Calculated properties

formula  case  method  remark  initial-state O 1s core-level shift (CLS) from the mean O binding energy in the defect-free film [eV]  initial-state ΔBE(O 1s) vs. the same atom without the defect [eV]
amorphous In-Ga-Zn oxide (In:Ga:Zn = 10:1:1)  O atom (bonded to 3 In; 3.23 Å from the defect) at an O vacancy holding one H (charge -1; as H on metal; the missing O was bonded to 4 In; nearest metals In at 1.7 Å, In at 1.9 Å, In at 2.6 Å, In at 2.6 Å and In at 4.0 Å)  r2SCAN  not checked against measurements; a learned potential made the glass; it may ionize in a larger cell; metals trap two of the electrons, and in HSE06 such forms are almost never as stable as charge +1; without the cell's charged background, about 0.2 eV higher per unit of positive charge; with the core hole its sign may differ  -0.33  -0.15